{"formula": "K4ScNp3O12", "sg": "Im-3m", "xc": "r²SCAN", "volume per atom [Å3/atom]": 14.9}
{"formula": "KBeGaBr4", "sg": "P21/m", "xc": "r2SCAN with spin–orbit coupling", "r2SCAN gap with SOC [eV]": 4.12}
{"formula": "Y4Mg3", "sg": "I4/mmm, No. 139", "xc": "r²SCAN", "mean Bader atomic volume of yttrium [Å³]": 26.9, "mean Bader atomic volume of magnesium [Å³]": 29.7}
{"formula": "PtAl2Br4Cl4", "sg": "C2/m, No. 12", "xc": "r2SCAN+rVV10", "m_e*[010] [m₀]": 1.4, "electron effective mass at 9° from [101] [m₀]": 31}
{"formula": "Hf4Zr3", "sg": "P63/m, No. 176", "xc": "r²SCAN", "unscreened Drude plasma frequency ħω_p [eV]": 3.63, "minimum unscreened ħω_p over polarizations [eV]": 3.37, "lowest plasmon energy [eV]": 16.63, "quasi-static Q_LSPR (−ε_1/ε_2) at 633 nm": 0.01, "fraction of incident sunlight absorbed by an opaque specimen [%]": 40, "visible light transmittance of a 10 nm film [%]": 16}
{"formula": "CaIrF6·2H2O", "sg": "P21/c, No. 14", "xc": "r2SCAN shifted to the HSE06 gap", "n(0)": 1.57, "high-frequency dielectric constant": 2.48, "refractive index at 589 nm": 1.61, "long-wavelength birefringence": 0.033, "refractive-index anisotropy at 589 nm": 0.033, "E_onset (direct absorption, α = 1/μm) [eV]": 2.27}
{"formula": "Al2Sn(BO3)2F2", "sg": "I41/amd, No. 141", "xc": "r2SCAN shifted to the HSE06 gap", "n(0)": 1.60, "high-frequency dielectric constant": 2.55, "refractive index at 589 nm": 1.62, "long-wavelength birefringence": 0.009, "refractive-index anisotropy at 589 nm": 0.011, "Abbe number": 38}
{"formula": "CsNiRhBr6", "sg": "P312", "xc": "HSE", "calculated band-gap energy [eV]": 3.09}